DFT results

rev-vdW-DF2 gives CH2CHO/Ru(0001) an adsorbate net charge from Bader charge analysis of -0.59 e, an adsorption-induced work function change at a coverage of one adsorbate per 1.02 nm² of -0.45 eV and an upper end of the adsorbate's harmonic vibrational spectrum of 3047 cm^-1. B3LYP-D4/C-PCM predicts that the first transition state in the aqueous cleavage of the Zn-O bond of Zn(OH)(H2O)2-OGa(OH)2(H2O) (a cluster model of an oxide of In, Ga, Zn or Sn, such as IGZO or ITO) by F⁻ (3 further explicit waters, etchant at 1 mol/L, a path on which the metal first binds the new group; at this point: Zn-F forms) has a Zn-O bond distance (bond to the leaving group) of 1.995 angstrom, a magnitude of the imaginary vibrational frequency of 107 cm^-1, an incipient Zn–F bond length of 2.506 angstrom and an angle of the bond being formed to the leaving-group bond of 85 deg. r2SCAN+rVV10 predicts that the 180° domain wall on (21-30) in wurtzite BeO (an IDB* with a kink every 2½ cells, whose step moves those kinks, at -2% biaxial strain across the polar axis) has a mean Be bond length inside a domain of 1.624 angstrom, a mean Be bond length at the domain wall of 1.617 angstrom and an average Be bond length at the saddle point of domain-wall motion of 1.614 angstrom. r2SCAN + Kubo-Greenwood on PBEsol geometries gives randomly distributed C interstitials in Ta (space group Im-3m, No. 229) (c = 3.0/100 per lattice site, no phonons, direction-averaged) (remark: not checked against measurements) a residual electrical resistivity of 15.6 μΩ·cm and a specific residual resistivity of the defects ρ0/c of 5.2 μΩ cm per % of sites. rev-vdW-DF2//r2SCAN+rVV10 predicts that the reaction Ru(EtCp)(dmpd) → Ru(EtCp)* + dmpd* (Ru(EtCp)(dmpd) = (2,4-dimethylpentadienyl)(ethylcyclopentadienyl)ruthenium) at a full inhibitor layer of pyridine (bound by pyridine → C5H4N* + ½ H2; 4.5 per nm²), less one molecule per cell, on clean TiN(100) surface (simulation cell cross-section 1.78 nm²) (remark: not checked against measurements; a structure isn't fully relaxed; from a constrained structure, not a true saddle) has a TS energy relative to separated reactants of 6.75 eV and a shift of the transition-state energy by the inhibitor, inhibited less uninhibited surface, each at its best site of 6.37 eV. r2SCAN meta-GGA predicts that a S–vacancy defect pair (S_O–V_O) in monoclinic ZrO2 (at the lowest point of the migration energy curve) (remark: a rival form or path lies close; not checked against measurements) has an algebraically smallest eigenvalue of Pij, the elastic dipole tensor, in the +2 charge state with EF at the valence-band edge (positive if the crystal expands) of 6.9 eV, a P2 (principal elastic dipole components ordered P1 ≤ P2 ≤ P3, positive = expansive), q = +2, EF = E_VBM of 11.1 eV and a largest principal value of the elastic dipole tensor in charge state +2 with the Fermi level at the VBM (positive for lattice expansion) of 15.7 eV. LAK on r2SCAN geometries predicts that a Zn atom (bonded to 4 O; 3.93 Å from the defect) at an O vacancy (charge 0; the missing O was bonded to 1 Ga and 2 Zn; nearest metals Ga at 1.6 Å, Zn at 1.7 Å, Zn at 2.1 Å, Zn at 2.9 Å and Ga at 3.0 Å) in amorphous InGaZnO4 of low density (5.24 g/cm³) (remark: such values missed their lab check; a learned potential made the glass; includes a lasting rearrangement of the glass) has a C_Q(⁶⁷Zn) of 22.3 MHz. ωB97M-V//ωB97X-D3(BJ) predicts that the encounter complex in the gas-phase silyl-transfer reaction between Al(CH3)2Cl and SiH2Cl2 yielding Al(SiHCl2)(CH3)Cl and CH4 (spin-zero state) (remark: not checked against measurements) has a relative enthalpy ΔH at 298 K (isolated reactants taken as zero) of -32.6 kJ mol⁻¹.